the reaction MoHCp(CO)3* + O* → MoH(CO)3* + cyclo[CH(O)CHCHCHCH]* on Mo(110) precovered with 11.4 O per nm² (1.75 nm² cell) was studied in rev-vdW-DF2 (remark: this method missed its lab check on clean surfaces' barriers; a bond is so stretched that an adsorbate may be little more than its pieces; it may split as it lands; the layer rearranges into a lower form than its reference; the layer has a lower arrangement that the search missed; the barrier may be far too high, as the path may not begin at the reactant's lowest pose; only an estimate, as no saddle converged), where its barrier height from the separately adsorbed reactants equals 3.64 eV.
Within all-electron r2SCAN ΔSCF on r2SCAN+rVV10 geometries, an I atom (bonded to Si; one of 2 alike) of gaseous diiodosilane (SiH2I2) (free molecule) is found to have an I 3d5/2 binding energy shift relative to I bonded to H in gas-phase HI of -0.85 eV.
Within r2SCAN on HSE06 geometries, carbon on the nitrogen site next to beryllium on the aluminum site in wurtzite AlN (charge +1, spin 1/2, about Cs symmetry, nucleus: Al with 4 N at 1.88 to 1.90 Å, 4.93 Å from the atom with the most spin, mean of 2 alike) (remark: this charge is never the stable one) is found to have a quadrupole coupling constant C_Q(²⁷Al) of 1.90 MHz and a net unpaired spin inside the atomic Voronoi polyhedron of 0.005 electrons.
Within HISS, oxygen vacancy near the a-ZrO₂/a-SiO₂ interface (5.6 Å deep in the a-SiO₂ layer measured from interface 2, bonded to 2 Si) (remark: one site in one model; includes a wider rearrangement of the stack; not converged with the cell's size; the same calculation in HSE06 missed its lab check) is found to have a Fermi level above the amorphous ZrO₂ VBM at which charge states +2 and 0 have equal formation energy of 3.16 eV.
Within r2SCAN+rVV10, a surface O atom (bonded to H and 2 Hf, and to Sn of the adsorbate; 0.3 Å above the adsorbate-free surface's top heavy atom) beside reacted Sn(NMe2)4 (turned into C8H25N4Sn (with H from the slab, on Hf and O)) on hydroxylated monoclinic HfO2(001), with 7.6 bridging OH per nm² (coverage 0.95 per nm²) (remark: other products may be lower) is found to have a length of the O–H bond of 0.97 Å, a minimum bond distance r_min(O–Hf) of 2.20 Å, a longest O-Hf bond distance of 2.44 Å and an O(surface)-Sn(adsorbate) bond distance of 2.43 Å.
Within r2SCAN + harmonic transition-state theory, one oxygen atom introduced into the amorphous Ni₅₅W₄₅ structure (averaged over the simulated samples, no tunneling contribution) (remark: not checked against measurements; the glass itself settled at a site, which makes this unsure; a cell of the glass isn't fully settled; the settled glass's own saddles weren't calculated, which makes the barrier unsure; a most stable site has a host atom moved to another place, and a lower one may have been missed; for H in metallic glasses such barriers are mostly above the measured ones; a learned potential made the glass; may be off by several orders of magnitude) is found to have a base-10 logarithm of the diffusivity in m²/s at 25 °C of -39.5, a base-10 logarithm of the diffusivity in m²/s at 100 °C of -32.9 and a base-10 logarithm of the diffusivity in m²/s at 400 °C of -21.3.
Within ωB97M-V/SMD//B3LYP-D4, InCl₂(H₂O)-OIn(OH)₂(H₂O) + H₂O₂ in water, first intermediate of In-O bond cleavage without O-O scission of H₂O₂ (cluster model of In₂O₃) (3 further explicit waters, etchant at 1 mol/L, a path on which the metal first binds the new group; at this point: with the bond whole and a new group other than water on the metal) is found to have a Wiberg bond order (WBO) of the indium–oxygen bond to the leaving group of 0.37, an IAO-derived charge of the indium center of 1.31 e and an intrinsic atomic orbital (IAO) charge of the departing oxygen of -0.90 e.
Within PBEsol, diffusion of the pair of substitutional Al and a vacancy on Ta sites along the (0001) twin boundary in WC-type TaN (remark: not checked against measurements; not relaxed in its magnetic state) is found to have a ΔE_seg (reference: same defect in bulk TaN, negative = segregation favored) of -1.42 eV.
Within r2SCAN on r2SCAN+rVV10 geometries, a free-standing ZrO₂ slab (parent phase: tetragonal P42/nmc, orientation: (101), cation layers: 6) (indexed on a 3.6 × 3.6 × 5.2 Å cell, with 2 H2O taken up on each face, doped with 1 Ge for Zr per 45 Å² cell, dopants in the outermost cation layer) (remark: the same calculation in r2SCAN+rVV10 missed its lab check) is found to have a segregation energy of Ge from the film's middle, negative if favorable of -0.466 eV per Ge.
Titanium on the indium site next to nitrogen on the oxygen site in cubic In₂O₃ (charge +1, spin 1/2, on the In site with 6 O at a mean 2.19 Å, about C1 symmetry, nucleus: In with 5 O at 2.09 to 2.20 Å and 1 N at 2.50 Å, 2.5 Å from the atom with the most spin) was studied in PBEsol on HSE06 geometries (remark: this charge is never the stable one), where its quadrupolar coupling constant C_Q of ¹¹⁵In equals -98.2 MHz and its net unpaired spin inside the atomic Voronoi polyhedron equals 0.010 electrons.
Within harmonic transition-state theory on rev-vdW-DF2, SiH₃Cl* dissociating to SiH₂Cl* + H* on Co/Si-terminated CoSi(100) at 2.6 acac/nm² (1.56 nm² cell, acac: acetylacetonate) (remark: this method missed its lab check on clean surfaces' barriers; the barrier may be too high, as the path starts above the reactants' lowest state) is found to have a log₁₀ of the forward rate constant k_f (s⁻¹) at 200 °C of 9.2, a log₁₀ of the forward rate constant k_f (s⁻¹) at 300 °C of 9.9, a log₁₀ of the forward rate constant k_f (s⁻¹) at 400 °C of 10.5, a log10 k_b (s⁻¹ per site, unit coverages) at 300 °C of 6.4 and a common logarithm of the reaction probability per surface collision from the gas phase at 300 °C, layer blocking not included of -2.7.
Within r²SCAN, the near-interfacial S_Si defect with H incorporated in Si₃N₄-on-Si(001) (z = 3.3 Å into Si, with z = 0 at interface 1) (remark: one site in one model; not checked against measurements) is found to have a passivation energy E_pass vs. molecular H₂ (E_F = E_v + E_g/2 of Si, exothermic if negative) of -0.12 eV.
An ordered monolayer of the amine C8H19N (R-NH2 → RNH2*, R = octyl) on Ti(0001) (clean surface) (3.85 × 10¹⁴ molecules/cm², 2 per cell) was studied in rev-vdW-DF2 (remark: this kind of calculation missed its lab check; r2SCAN+rVV10's magnetism here may be an artefact; without spin, though the layer may be magnetic), where its monolayer thickness d between the uppermost atoms of the uncoated substrate and of the molecules, neglecting H equals 9.2 Å.
Within r²SCAN, technetium on the silicon site in low quartz (SiO₂) (total magnetization (μB): 3 for q = -2, 4 for q = -3, metastable minimum for q = -2) (remark: an unsure charge correction; such energies were too low in their lab check) is found to have a vertical optical ionization energy, electron to the conduction band, initial charge state -3 of 1.45 eV and a vertical emission energy for radiative hole capture at charge state -3 of 5.16 eV.
Oxygen on the phosphorus site next to carbon on the phosphorus site in zinc-blende InP (space group F4̄3m, #216) (charge 0, Cs symmetry, local vibrational mode: the 2nd highest of 6) was studied in r²SCAN (remark: the structure may be metastable in r2SCAN), where its mode kinetic energy fraction on the defect C equals 0.95 and its vibration angle of the defect's C atom from a ⟨110⟩ direction equals 0 °.
Mode I cleavage on (110) in BeTe (space group F4̄3m, #216) was studied in r²SCAN (remark: this method missed its lab check; leaves out plastic flow and lattice trapping), where its minimum Griffith mode-I fracture toughness over crack-front directions equals 0.302 MPa m^0.5 and its highest mode-I Griffith critical stress intensity K_G among all crack-front directions equals 0.321 MPa m^0.5.
The reaction Zr(CF3COO)2* + CF3COOH(g) → Zr(CF3COO)3* + H* (on O) at a top Zr atom (originally bonded to 6 O) on pristine monoclinic ZrO₂(1̄11) (surface unit cell of 1.33 nm²) was studied in RPBE//r2SCAN+rVV10 (remark: not checked against measurements; a state may be metastable), where its reaction energy for uptake of the ligand equals -0.48 eV.
Within harmonic transition-state theory on optB88-vdW//rev-vdW-DF2, the reaction HCl* → Cl* + H* on Al-terminated Al₃Ta(110) precovered with 8.6 Cl per nm² (1.4 nm² surface supercell) (remark: the same calculation in rev-vdW-DF2 missed its lab check on clean surfaces' barriers; the surface itself rearranges; the layer has a lower arrangement that the search missed; may include a further rebuilding of the surface) is found to have a log₁₀ of the forward rate constant k_f (s⁻¹) at 200 °C of 4.1, a log₁₀ of the forward rate constant k_f (s⁻¹) at 300 °C of 5.5 and a log₁₀ of the forward rate constant k_f (s⁻¹) at 400 °C of 6.4.
The band of the O-C stretch of CH bonded to two C and O (mixed with the C-C stretch of CH3 bonded to C; rock of CH3 bonded to C; one mode per cell) at the reacting site after the step AlMe2(OiPr) → AlMe(OiPr)* + Me* on bare (0001)-oriented Ru (1.0 nm² supercell) was studied in rev-vdW-DF2 (remark: such values missed their lab check in r2SCAN+rVV10; the product may have lower forms), where its harmonic vibrational frequency equals 920 cm^-1.
Within r2SCAN ΔSCF, nitrogen on the oxygen site next to germanium on the yttrium site in cubic Y₂O₃ (space group Ia3̄, #206) (charge 0, on the Y site with 6 O at 2.25 to 2.33 Å, atom: N with 1 Ge at 1.83 Å and 3 Y at 2.39 to 2.45 Å, part of the defect) (remark: such values missed their lab check) is found to have a N 1s XPS chemical shift vs. N on the O site (q = -1) of 1.55 eV, an initial-state component of the N 1s XPS chemical shift, referenced to nitrogen substituting for oxygen in the -1 charge state of 1.45 eV and a N 1s XPS shift due to final-state effects (referenced to nitrogen substituting for oxygen in the -1 charge state) of 0.10 eV.
Within r2SCAN+rVV10, wurtzite AlN with 16.7% Ca and 16.7% Si on the cation sublattice ((0001) film, -1% biaxial strain, Al₃₂Ca₈Si₈N₄₈ SQS cell, homogeneous polarization switching via the h-BN-like structure) (remark: this method missed its lab check; real films switch at far lower fields) is found to have an intrinsic coercive field from the maximum slope of the switching path, forward of 52.1 MV/cm and an intrinsic coercive field from max. dE/dP along the path, backward switching of 54.8 MV/cm.
Within HISS, an O vacancy near the interface of HfO₂ on SiO₂ on Si(110) (0.8 Å into the amorphous SiO2 from interface 1, the upper (110) face of Si against SiO2, at a site bonded to 2 Si, Fermi level at the VBM of Si, against O2 molecules) (remark: one site in one model; not checked against measurements) is found to have a formation energy of the defect with charge q = +2 of 4.95 eV, a formation energy of the defect with charge q = +1 of 4.92 eV and a formation energy of the defect with charge q = 0 of 5.34 eV.
the dissociation of adsorbed CH₃Cl into adsorbed CH₃ and Cl on Mo/Si-terminated tetragonal MoSi₂(110) was studied in r2SCAN+rVV10//rev-vdW-DF2 (remark: not checked against measurements), where its reaction energy for separately adsorbed reactants and products equals -1.19 eV.
gaseous SiBr(NMe2) (name: bromo(dimethylamido)silicon) was studied in binary-encounter-Bethe (BEB) theory on G0W0 levels//ωB97X-D3(BJ) (remark: this method missed its lab check), where its maximum total EI cross section equals 16.3 Å².